First-principles data

clean NiAl(110) slab, surface Ni atom (bonded to 6 Al and 4 Ni, and to Zr of the adsorbate; 0.2 Å below the adsorbate-free surface's top heavy atom) beside intact adsorbed ZrCl4, 1.08 nm⁻² coverage by r2SCAN on r2SCAN+rVV10 geometries -> ground-state Bader charge of Ni -2.15 e, Bader charge on core-ionised Ni, counting the hole's positive charge -1.48 e
one Ni atom on free-standing pristine monolayer 1H-MoS2, at 4% biaxial tension, where it lands by r2SCAN+rVV10 -> Bader partial charge of nickel 0.42 e, Hirshfeld magnetic moment of Ni 0.00 Bohr magnetons, total magnetic moment 0 Bohr magnetons, r_min(Ni–S) 2.13 Å, r_min(Ni–Mo) 2.48 Å
bare (010) surface of NiSi (space group Pnma, b < a and b < c), surface Ni atom (bonded to 4 Si, and to Br of the adsorbate; 0.2 Å above the adsorbate-free surface's top heavy atom) beside intact adsorbed SiBr4, 0.89 nm⁻² coverage by r2SCAN on r2SCAN+rVV10 geometries (remark: the thin slab distorts; the surface is metastable, as it has a lower form; at best metastable, as a reacted form is lower) -> ground-state Bader charge of Ni -0.41 e, Bader charge on core-ionised Ni, counting the hole's positive charge -0.01 e
Ni adatom on free-standing O-doped 1H-TaS2 monolayer (one upper-face S replaced by O), adatom arriving from the upper side, at its relaxed position by rev-vdW-DF2 -> Bader partial charge of nickel 0.33 e, Hirshfeld magnetic moment of Ni 0.00 Bohr magnetons, total magnetic moment 0 Bohr magnetons, r_min(Ni–O) 1.93 Å, r_min(Ni–S) 2.13 Å, r_min(Ni–Ta) 2.61 Å
copper (Fm-3m), substitutional Ni on the Cu site at the maximum of the generalized stacking fault energy (GSFE) curve for 1/2[1-10] slip on the (110) plane by r2SCAN -> net atomic charge of Ni from Bader analysis, site nearest the fault plane -0.10 e, nearest-neighbor distance of Ni on the site nearest the fault plane 2.313 Å, net atomic charge of Ni from Bader analysis, far from the fault -0.08 e, distance between Ni and its closest neighboring atom, far from the fault 2.516 Å, relaxation volume Ω_rel in the bulk-like region distant from the fault -1.3 Å^3